compound	space group	case	functional	result
Co₂Al₅	P6₃/mmc	-	DFT (PBEsol)	shear modulus of elasticity 90 GPa; elastic modulus 222 GPa
Fe4Ni	I4/m	(101) surface	DFT (r2SCAN)	electron work function 3.93 eV